Computed values

- PbMg3Ti4O12 in R-3: DFT (r2SCAN) net spin moment 0.0 Bohr magnetons per atom
- Ca24Mg7PtO32 in C2/m: PBE0 net spin moment 0.0 Bohr magnetons per atom
- Gd8Fe7O24 in P-1: DFT (r2SCAN) net spin moment 0.8 Bohr magnetons per atom
- Ta2WC2 in Pnma: DFT (r2SCAN) net spin moment 0.0 Bohr magnetons per atom
- Pt3Te2 in R-3m: r2SCAN+rVV10 net spin moment 0.0 Bohr magnetons per atom
- BaPbIn2Ge8N14 in P3: DFT (r2SCAN) net spin moment 0.0 Bohr magnetons per atom
- Mg4Ta6Mo6InGeC9 in P1: DFT (r2SCAN) net spin moment 0.0 Bohr magnetons per atom
- WReO6 in Fm-3m: DFT (r2SCAN) net spin moment 0.0 Bohr magnetons per atom